First-principles data

Crystal	Symmetry	Case	Theory	Average volume per atom [Å^3/atom]
C7Sn	P3m1	-	PBEsol	8
CuGaSSe	Pmm2	-2% biaxial strain in the (001) plane	PET-OMAD-S+D3(BJ) (machine-learned potential)	19
ScAl2N3	P3m1	-	revTPSS	12
Zn2GaIn3O8	R-3m	+2.4% biaxial strain in the (0001) plane	r²SCAN	13
BaSrRu2O6	Imm2	-	MACE-MPA-0 (machine-learned potential)	13
CdHgBe2Se4	P3m1	-	PET-OMat-S (machine-learned potential)	23
CoRh4Al5	P4/m	at 20 GPa	r²SCAN	12
TiF2Br2	Cmmm	-2% biaxial strain in the (010) plane	PET-OMAD-S+D3(BJ) (machine-learned potential)	22